{"formula": "Ag6 In1 Sn1", "sg": "#25", "case": "+0.5% equibiaxial strain in (100)", "xc": "r²SCAN", "density of electronic states g(E) within roughly 0.2 eV on either side of the Fermi level [states/eV per atom]": 0.289}